DFT (PBEsol) gives double perovskite La₂CoPtO₆ (ferromagnetically ordered) an enthalpy of formation of -2.19 eV/atom.
PET-OMAD-S (machine-learned potential) gives Ta₂MoSi₅C₈ in R3m, #160 a lowest zone-center optical phonon frequency (negative if imaginary) of 37.55 cm⁻¹.
PET-OMAD-S (machine-learned potential) predicts that CdGaSbTe in R3m, #160 has a lowest zone-center optical phonon frequency (negative if imaginary) of 35.99 cm⁻¹.
DFT (PBEsol) predicts that B1 ZnTe has a ρ_calc of 7.075 g cm⁻³, a mean nearest-neighbour distance of 2.829 angstrom, a lattice parameter a of 5.658 angstrom and a Zn-site bond length averaged over the 6 nearest neighbours of 2.829 angstrom. Experiment gives ZnTe (cubic, F-43m) a density of 5.67 g/cm³ (single crystal).
HSE06 hybrid DFT gives Sr₄AsBr₅ in C2/m, #12 a calculated direct band gap of 2.710 eV.
SCAN gives AgCuBi in I4/mmm, #139 an average DOS within approximately ±0.2 eV of the Fermi level of 0.420 states/eV per atom.
AM05 predicts that Ba₂AuO₂I in R3̄m, #166 has a calculated direct band gap of 2.298 eV.
r2SCAN meta-GGA gives ZrMnRh2 in P4/mmm an average DOS within approximately ±0.4 eV of the Fermi level of 0.314 states/eV per atom and a largest single-site spin moment (m_max) of 3.952 Bohr magnetons.
vdW-DF-cx gives C₁₂H₁₀Cl₂HgN₂O₄ in P1̄, #2 an effective mass of electrons of 5.46 m₀.
r2SCAN+SOC gives Na₂AgAuTe₂ in Ama2, #40 (remark: doubtful: it includes the strain energy of another functional's geometry) an energy relative to the ordered P6̄m2 structure of 4.359 meV per atom.
PET-OMat-S (machine-learned potential) predicts that Ti₄O₅ in I4/m, #87 (under biaxial strain of -1% in the (100) plane) has a cell volume per atom of 10.1 A^3/atom.
MACE-MPA-0 (machine-learned potential) gives Pd2PTe3 in P-3m1 (on the lattice of Pd2AsTe3) a bulk modulus B of 36 GPa.